Mg2HfNb6O11 in P-3m1 by HSE06 with spin-orbit coupling → excess of the least direct gap over the band gap by HSE06 with spin-orbit coupling 0.00 eV, narrowing of HSE06's band gap by spin-orbit coupling 0.04 eV
hexagonal Gd₃Sc₃Pd₂Pt in P6̄2m by r²SCAN → net magnetic moment 2.68 μB/atom
K4Na5Lu9O18 in C2/m by GGA-PBEsol → density 7.05 g/cm³
hexagonal BaPdSb in P6₃/mmc by r²SCAN → density 6.69 g/cm³, energy above competing phases -31 meV/atom, cohesive energy 3.91 eV/atom, states at Fermi level 0.71 per eV per atom
rhombohedral KSnBr₃ in R3̄ by a fit to the RPA's screening (on r²SCAN's bands) → inverse range of the screening 1.11 Å⁻¹
orthorhombic BaAsO₂I in Cmcm by r²SCAN+rVV10 → density 5.31 g/cm³, energy above competing phases 101 meV/atom, cohesive energy 4.43 eV/atom
monoclinic Ba₂Ca₂Hf₂O₇(O₂) in P2₁ by r²SCAN → theoretical band gap 3.76 eV
orthorhombic Ca₂MgAs₂ in Cmc2₁ by r²SCAN+rVV10 → density 3.38 g/cm³, energy above competing phases -9 meV/atom, cohesive energy 3.74 eV/atom